Calculated properties

Calculations on the reaction O-H* + Hf(NMe2)4 → O-Hf(NMe2)3* + HNMe2 (Hf(NMe2)4 = tetrakis(dimethylamido)hafnium) at a full inhibitor layer of phenylphosphonic acid (bound by PhPO3H2 + OH* → PC6H5O3* + H* + H2O; 3.3 per nm²) on amorphous HfO2 with 6.7 OH per nm² (1.19 nm² cell) with r2SCAN+rVV10 (remark: not checked against measurements; a lower path may exist; one patch of a glass that a learned potential made) yield a TS energy relative to separated reactants of 1.61 eV, a surface reaction barrier starting from the adsorbed state of 2.63 eV and a shift of the transition-state energy by the inhibitor, inhibited less uninhibited surface, each at its best site of 3.67 eV.

Calculations on the reaction SiH3(NSi2H6) → SiH2(NSi2H6)* + H* at a full inhibitor layer of butanethiol (bound by BuSH → C4H9S* + ½ H2; 6.1 per nm²), less one molecule per cell, on bare (110) face of tungsten (surface cell area 1.48 nm²) with r2SCAN+rVV10 (remark: not checked against measurements; other bonds change too; the reference layer relaxed to a lower form; the top may be a constrained point on the way into the layer) yield a TS energy relative to separated reactants of -0.04 eV and a shift of the transition-state energy by the inhibitor, inhibited less uninhibited surface, each at its best site of 6.88 eV.

Calculations on the reaction N-H* + MoOCl4 → N-MoCl4(OH)* on α-cristobalite SiO2(101) with 4.9 NH2 per nm² (1.63 nm² cell) with ωB97M-V//r2SCAN+rVV10 (remark: r2SCAN+rVV10 missed its lab check on barriers; other bonds change too; the saddle may be that of another motion; the slab has a lower form; the surface is metastable, as it has a lower form) yield a TS energy relative to separated reactants of 0.50 eV.

With rev-vdW-DF2//r2SCAN+rVV10, we obtain for the reaction [C4H9S]* + Ru(acac)3 → acac* + [C4H9S]Ru(acac)2 (Ru(acac)3 = tris(acetylacetonato)ruthenium) at a full inhibitor layer of butanethiol (bound by BuSH → C4H9S* + ½ H2; 5.7 per nm²), less one molecule per cell, on bare (0001) face of ruthenium (surface cell area 1.57 nm²) (remark: not checked against measurements; a structure isn't fully relaxed; a surface atom is drawn up, over an unknown barrier; from a constrained structure, not a true saddle) a TS energy relative to separated reactants of 6.01 eV and a surface reaction barrier starting from the adsorbed state of 6.82 eV.

Calculations on the reaction [C4H9S]* + Hf(MeCp)2Me2 → Me* + [C4H9S]Hf(MeCp)2Me (Hf(MeCp)2Me2 = dimethylbis(methylcyclopentadienyl)hafnium) at a full inhibitor layer of butanethiol (bound by BuSH → C4H9S* + ½ H2; 6.1 per nm²) on bare Cu(111) (1.48 nm² cell) with rev-vdW-DF2//r2SCAN+rVV10 (remark: not checked against measurements; a structure isn't fully relaxed; a surface atom is drawn up, over an unknown barrier; an inhibitor lifts off the surface, over an unknown barrier; from a constrained structure, not a true saddle; its electronic state is in doubt) yield a TS energy relative to separated reactants of 3.23 eV and a surface reaction barrier starting from the adsorbed state of 3.68 eV.

With r2SCAN+rVV10, we obtain for the reaction MoO2Cl2 → MoO2Cl* + Cl* at a full inhibitor layer of hexafluoroacetylacetone (enol) (bound by Hhfac → C5HO2F6* + ½ H2; 2.8 per nm²), less one molecule per cell, on clean TiN(100) surface (surface cell area 1.78 nm²) (remark: not checked against measurements; its electronic state is in doubt) a TS energy relative to separated reactants of -2.35 eV, a surface reaction barrier starting from the adsorbed state of 0.62 eV, a shift of the transition-state energy by the inhibitor, inhibited less uninhibited surface, each at its best site of 1.60 eV and a final-state energy with products adsorbed, relative to reactants at infinite separation of -2.51 eV.